Calculated properties

## short-circuited metal-insulator-metal stack of Ru(0001), monoclinic P21/c HfO2(001) and Ru(0001), 8 cation planes thick, clamped to the polar phase's lattice, twofold axis a along the polar phase's long axis, hcp Ru strained to fit the film, abrupt single-domain model, at the narrower of its two interfaces
r2SCAN+rVV10 results
remark: not checked against measurements; the electrode is strained by up to 6.4%
areal density of contacts between oxygen in the film and ruthenium in the electrode: 11.5 per nm²
minimum d(O–Ru) across the interface (film O, electrode Ru): 2.12 Å
average contact length d_avg from oxygen in the film to ruthenium in the electrode: 2.21 Å
areal density of contacts between hafnium in the film and ruthenium in the electrode: 25.5 per nm²
minimum d(Hf–Ru) across the interface (film Hf, electrode Ru): 2.87 Å
average contact length d_avg from hafnium in the film to ruthenium in the electrode: 3.28 Å

## a shorted capacitor of polar (Pca21) Hf0.5Zr0.5O2 (111) between Ru(0001) electrodes, 6 cation planes thick, ordered alloy, hcp Ru strained to fit the film, abrupt single-domain model, polarization counted from cubic fluorite, with In in place of all the outermost cations and 1/2 O removed for each outermost cation at its top interface, polarized away from the top interface, at the interface that the polarization points toward
r2SCAN+rVV10 results
remark: not checked against measurements
areal density of contacts between oxygen in the film and ruthenium in the electrode: 6.6 per nm²
minimum d(O–Ru) across the interface (film O, electrode Ru): 2.04 Å
average contact length d_avg from oxygen in the film to ruthenium in the electrode: 2.09 Å
areal density of contacts between zirconium in the film and ruthenium in the electrode: 17.7 per nm²
minimum d(Zr–Ru) across the interface (film Zr, electrode Ru): 2.99 Å
average contact length d_avg from zirconium in the film to ruthenium in the electrode: 3.43 Å